DFT results

- otherwise clean Si(001)-(2×1) with rebonded SB step edges, reaction Cl* + H* → HCl(g) (recombinative desorption) at the two atoms of the upper terrace's last dimer (Si-Cl and Si-H), 4.73 nm² cell: r2SCAN+rVV10 (remark: not checked against measurements; a structure isn't fully relaxed; other bonds change too; the steps were kept buckled, though a level form with spins is lower in some methods) energy of desorption of the gaseous product 0.08 eV
- a-SiO2 (1.4 free OH nm⁻²), etch step (*O)2SiF2 + HF(g) + HF(g) → (*O)SiF3 + *OH + HF(g) (HF breaking the Si-O back bond, with a second HF as the proton's relay; once the site has reacted with 1 HF), at the Si that starts bonded to F at 1.58, F at 1.58, O at 1.59 and O at 1.60 Å, whose 1.60 Å bond breaks, 1.45 nm² cell: rev-vdW-DF2//r2SCAN+rVV10 (remark: not checked against measurements; a better way to the gas may need less; one patch of a glass that a learned potential made; one site of one small amorphous model; the surface is metastable, as it has a lower form) desorption energy E_des of the volatile product 0.48 eV
- (0001)-oriented LaF3 surface, ligand transfer F* + Hhfac → hfac* + HF, which hands hfac to a top La atom (originally bonded to 9 F), 1.33 nm² cell: r2SCAN+rVV10 (remark: not checked against measurements; includes a rearrangement after desorption) ΔE_des of the gaseous product 0.07 eV
- otherwise clean Si(001)-2×1 in which the first atom's dimer partner is one As atom, reaction H* + H* → H2(g) (recombinative desorption) at neighbouring atoms of two dimers in one row (Si-H and Si-H), 2.36 nm² cell: rev-vdW-DF2//r2SCAN+rVV10 (remark: not checked against measurements; a bare dimer is flat rather than buckled in some state; includes a rearrangement after desorption) energy of desorption of the gaseous product -0.13 eV